r2SCAN meta-GGA predicts that Y5RuRh4 [P4/mmm] has a nearest-neighbour bond length d(Y–Rh) of 2.93 Å and a nearest-neighbour bond length d(Y–Ru) of 2.93 Å.

r2SCAN meta-GGA predicts that Hf3Rh2IrGa3 [P-62m] has a nearest-neighbour bond length d(Ir–Ga) of 2.60 Å, a nearest-neighbour bond length d(Rh–Ga) of 2.66 Å and a nearest-neighbour bond length d(Hf–Rh) of 2.78 Å.

r2SCAN meta-GGA predicts that CaCuAs [P-6m2] has a nearest-neighbour bond length d(Cu–As) of 2.37 Å and a nearest-neighbour bond length d(Ca–Cu) of 3.15 Å.

r2SCAN meta-GGA gives CrAu6In [P4/mmm] a nearest-neighbour spacing d(Au–Au) of 2.88 Å, a nearest-neighbour bond length d(Cr–Au) of 2.88 Å and a nearest-neighbour bond length d(Au–In) of 2.93 Å.

r2SCAN meta-GGA gives Y3ZrAl8 [P3m1] a nearest-neighbour spacing d(Al–Al) of 2.66 Å, a nearest-neighbour bond length d(Zr–Al) of 3.16 Å and a nearest-neighbour bond length d(Y–Al) of 3.18 Å.

r2SCAN+rVV10 predicts that C4H6Cl4N2Zr [P21/c] has a nearest-neighbour bond length d(C–H) of 1.09 Å, a nearest-neighbour bond length d(C–N) of 1.15 Å, a nearest-neighbour bond length d(Zr–N) of 2.30 Å and a nearest-neighbour bond length d(Zr–Cl) of 2.39 Å.

r2SCAN meta-GGA predicts that CrMnB2 [Amm2] has a nearest-neighbour spacing d(B–B) of 1.78 Å, a nearest-neighbour bond length d(Cr–B) of 2.16 Å and a nearest-neighbour bond length d(Mn–B) of 2.17 Å.

r2SCAN+rVV10 predicts that Cs3CeAc2Te6 [C2/m] has a nearest-neighbour bond length d(Ce–Te) of 3.24 Å, a nearest-neighbour bond length d(Ac–Te) of 3.34 Å and a nearest-neighbour bond length d(Cs–Te) of 3.81 Å.